- Ga₃Hf₄(211) surface (space group I4̄3d): r²SCAN surface energy per unit area 2.0 J m-2
- CoTe₃(100) surface (space group P2₁/c), spin-paired calculation: r2SCAN+rVV10 surface energy per unit area 0.5 J m-2
- CsRbPdGe2 (space group C2), (021) surface: r2SCAN+rVV10 surface energy per unit area 0.4 J m-2
- RhRu₂Ge₃(311) surface (space group P2₁2₁2₁): r²SCAN surface energy per unit area 1.5 J m-2
- MgCdTe2 (space group P-4m2), (100) surface: r²SCAN surface energy per unit area 0.3 J m-2
- calcium tungstate (CaWO₄) (space group P2/c), (010) surface: r²SCAN surface energy per unit area 0.4 J m-2
- TiZr₂Si₂(221) surface (space group P4/mbm): r²SCAN surface energy per unit area 2.1 J m-2
- Ga₇MnGd₈O₂₄(011) surface (space group P2₁/c): r²SCAN surface energy per unit area 1.5 J m-2
- InMg₃N(111) surface (space group Pm3̄m): r²SCAN surface energy per unit area 1.0 J m-2
- Nb₅TiGe₆Sb₅Te(001) surface (space group P4mm): r²SCAN surface energy per unit area 0.4 J m-2
- FeMnSi₂(100) surface (space group P2₁): r²SCAN surface energy per unit area 1.9 J m-2
- SnZnCuAgTe₄(102) surface (space group I4̄): r2SCAN+rVV10 surface energy per unit area 0.5 J m-2